Computed values

Task: estimate the the learned potential PET-MAD, at its own relaxed structure and not DFT's result for Ir2La7Sb2P4 in P-3m1.
Answer: volume in a learned potential, at its own relaxed structure 28.05 Å³ per atom, formation energy in a learned potential, at its own relaxed structures -1.467 eV per atom and energy above rivals in a learned potential, at its own relaxed structures 47 meV per atom